DFT results

At the HSE06 on r2SCAN+rVV10 geometries level, HfO2 in the orthorhombic Pbcn structure (epitaxially strained to the (111) plane of the polar phase at +2% biaxial strain, in its own lowest-energy orientation) (remark: not checked against measurements) shows a HOMO energy relative to the polar Pca2_1 film, anion-aligned of -0.27 eV and a conduction-band offset relative to the polar Pca21 film (anion-aligned) of 0.13 eV.